PBE run on Pt2Ni2SiGe3 [Pm] finished: formation energy = -0.43 eV per atom
r2SCAN run on MnFePtNi5 [Pmm2] (remark: doubtful: it includes the strain energy of another functional's geometry) finished: formation energy = -0.23 eV per atom
PBEsol run on CaAl2HfO6 [R32] (remark: doubtful: it includes the strain energy of another functional's geometry) finished: formation energy = -3.19 eV per atom
rev-vdW-DF2 run on WPI [P-6m2] finished: formation energy = 0.22 eV per atom
SevenNet-0 (machine-learned potential) run on Hg2BrI [I4mm] finished: formation energy = -0.44 eV per atom
PBE run on MgCdSSe [Pmm2] finished: formation energy = -0.98 eV per atom
MACE-MPA-0 (machine-learned potential) run on SnSe2 [Pa-3] (remark: doubtful: it includes the strain energy of another functional's geometry) finished: formation energy = -0.13 eV per atom; vs experiment: SnSe2 (P-3m1): formation enthalpy -124.7 kJ/mol (298 K)
r2SCAN+rVV10 run on Al2PAs [Pmn21] finished: formation energy = -0.66 eV per atom
PBEsol run on Mn2Co2N [Cmmm] finished: formation energy = -0.16 eV per atom
revPBE run on ZrGeO4 [P-4m2] finished: formation energy = -2.11 eV per atom
PET-OMat-S (machine-learned potential) run on VFeNi6 [Fm-3m] finished: formation energy = -0.12 eV per atom
PET-MAD-S 1.6 (machine-learned potential) run on InNaS [Pma2] (remark: doubtful: it includes the strain energy of another functional's geometry) finished: formation energy = -0.79 eV per atom
r2SCAN run on PtCo4Al7 [Pmmm] (remark: doubtful: it includes the strain energy of another functional's geometry) finished: formation energy = -0.36 eV per atom
PET-OMat-S (machine-learned potential) run on Cd3SSeTe [Cm], Cm order with 57% unlike pairs finished: formation energy = -0.56 eV per atom
SevenNet-0+D3(BJ) (machine-learned potential) run on CdZn5Se6 [Amm2] finished: formation energy = -0.36 eV per atom
PBE run on Ta3NbC4 [C2/m], ordered, space group C2/m, 46% unlike pairs finished: formation energy = -0.64 eV per atom
PBEsol run on ZnTe [P63mc] (remark: doubtful: it includes the strain energy of another functional's geometry) finished: formation energy = -0.36 eV per atom; vs experiment: ZnTe (F-43m): formation enthalpy -119.3 kJ/mol, or -0.6182 eV/atom (298 K)
RPBE run on SnNbGe2 [P-4m2] finished: formation energy = 0.53 eV per atom
r2SCAN run on RuTaCN [P63mc] finished: formation energy = -0.18 eV per atom
WC run on MgCdZn2S4 [Amm2] (remark: doubtful: it includes the strain energy of another functional's geometry) finished: formation energy = -0.89 eV per atom
PET-OMAD-S+D3(BJ) (machine-learned potential) run on Ag2AlGaTe4 [I-4] finished: formation energy = -0.15 eV per atom
PBEsol run on Sr2ZrHfO6 [Fm-3m] finished: formation energy = -3.40 eV per atom
PBE run on Pt8In2Te [P4/mmm] (remark: doubtful: it includes the strain energy of another functional's geometry) finished: formation energy = -0.28 eV per atom
PBE run on BaAl4Si3 [P4/mmm] finished: formation energy = -0.10 eV per atom